First-principles data

crystal & system & functional & remark & work function of the bare surface [eV] \\
\hline
bare Cu(100) & ordered monolayer of the thiol C11H24S (R-SH → RS* + ½ H2, R = undecyl), 5.26 molecules per nm², 2 per cell & r2SCAN+rVV10 on rev-vdW-DF2 geometries & not checked against measurements & 4.66 \\